HSE06 predicts that the F-decorated V_N near the interface between SiO2 and the polar GaN surfaces (1.3 Å into the GaN from its (0001) gallium-face interface with SiO2 (interface 1)) (remark: one site in one model; the defect moves or rebonds away from this site; includes a wider rearrangement of the stack; a lower state of another sort isn't counted; its rebonding leaves an atom further out short of a bond; not checked against measurements) has a F binding energy, E_F at the valence band top of GaN, reference interstitial F 4.9 Å into GaN, positive when bound of 3.75 eV.